Crystal  Space group  Case  Functional  Remark  Result
trigonal Sn7Si5  No. 156  at a pressure of 1.5 GPa  r2SCAN meta-GGA  -  DOS near EF (about ±0.4 eV) 0.158 states/eV per atom
monoclinic V6O13  No. 12  -  DFT-LDA  -  DOS near EF (about ±0.4 eV) 0.360 states/eV per atom; spin polarization P close to the Fermi level 50.71 %; highest spin magnetic moment among all atomic sites 1.072 μB
cubic FeNi2Te4  No. 227  -  DFT (PBE)  -  DOS near EF (about ±0.4 eV) 0.607 states/eV per atom
hexagonal Nb3AlC2  No. 194  -  SCAN  -  DOS near EF (about ±0.4 eV) 0.269 states/eV per atom
trigonal AgSbOTe  No. 156  -  PBE+D3(BJ)  -  DOS near EF (about ±0.4 eV) 0.402 states/eV per atom
RuCo5  P-3m1  -2.4% biaxial strain in the (0001) plane  DFT (PBE)  -  DOS near EF (about ±0.4 eV) 1.039 states/eV per atom; spin polarization P close to the Fermi level -41.12 %; highest spin magnetic moment among all atomic sites 1.643 μB; energy difference ΔE with respect to the unstrained lattice 20.60 meV per atom; mean in-plane stress (negative in compression) -12.11 GPa
monoclinic ordered W0.25Mo0.75  No. 10  -  WC  -  DOS near EF (about ±0.4 eV) 0.614 states/eV per atom
tetragonal W2Mo2GeSi7  No. 99  -2.4% isotropic strain within the (001) plane  DFT (PBE)  -  DOS near EF (about ±0.4 eV) 0.158 states/eV per atom; energy difference ΔE with respect to the unstrained lattice 24.68 meV per atom; mean in-plane stress (negative in compression) -12.22 GPa
V2TaMoS8  P-6m2  -  PBE+D3(BJ)  -  DOS near EF (about ±0.4 eV) 0.400 states/eV per atom; spin polarization P close to the Fermi level -18.99 %; highest spin magnetic moment among all atomic sites 0.786 μB
Ru2P  Pnma  +1% biaxial strain in the (001) plane  AM05  -  DOS near EF (about ±0.4 eV) 0.930 states/eV per atom
trigonal GaB5N5As  No. 156  at the lattice parameters of GaB5N5P  LAK  -  DOS near EF (about ±0.4 eV) 0.275 states/eV per atom
monoclinic TiMo2SnSe8  No. 12  -  DFT (PBE)  -  DOS near EF (about ±0.4 eV) 0.496 states/eV per atom
orthorhombic Hf2ZrNbO8  No. 25  -1% axial strain in the [100] direction  r2SCAN meta-GGA  doubtful  DOS near EF (about ±0.4 eV) 0.257 states/eV per atom
orthorhombic TiSnSe4  No. 74  -  r2SCAN meta-GGA  -  DOS near EF (about ±0.4 eV) 0.252 states/eV per atom
monoclinic TiTaNbN3  No. 5  -  r2SCAN meta-GGA  -  DOS near EF (about ±0.4 eV) 0.397 states/eV per atom
LaPt2B  P6222  +1.5% biaxial strain in the (0001) plane  r2SCAN meta-GGA  -  DOS near EF (about ±0.4 eV) 0.314 states/eV per atom
Ti3Ta3C4Si2  P3m1  +4.5% biaxial strain in the (10-10) plane, other dimensions held  DFT (PBEsol)  -  DOS near EF (about ±0.4 eV) 0.427 states/eV per atom; energy difference ΔE with respect to the unstrained lattice 71.36 meV per atom; mean in-plane stress (negative in compression) 18.72 GPa
AlP2N3  C2/m  -  vdW-DF-C09  doubtful  DOS near EF (about ±0.4 eV) 0.163 states/eV per atom
orthorhombic HfNb2VO8  No. 65  +0.8% axial strain in the [001] direction  optB86b-vdW  doubtful: the average over energy may be far from the value at the Fermi level itself, and can even change the other way  DOS near EF (about ±0.4 eV) 0.412 states/eV per atom
PtNi3  R-3m  no spin  r2SCAN meta-GGA  doubtful  DOS near EF (about ±0.4 eV) 1.880 states/eV per atom
triclinic Si6C4SnGe  No. 1  +1% biaxial strain in (001), no Poisson relaxation  DFT (PBEsol)  doubtful: it relaxed to a cell whose proportions differ from the given one's by over 8%  DOS near EF (about ±0.4 eV) 0.206 states/eV per atom; energy difference ΔE with respect to the unstrained lattice 2.750 meV per atom; mean in-plane stress (negative in compression) 3.096 GPa
trigonal Ta2Sn2S6TeSe  No. 156  -  DFT (PBE)  -  DOS near EF (about ±0.4 eV) 0.363 states/eV per atom
rhombohedral Nb7Co6  No. 166  -  DFT (PBEsol)  -  DOS near EF (about ±0.4 eV) 1.064 states/eV per atom
monoclinic ordered Hf0.25Zr0.75Se2  No. 12  -  DFT (PBE)  -  DOS near EF (about ±0.4 eV) 0.336 states/eV per atom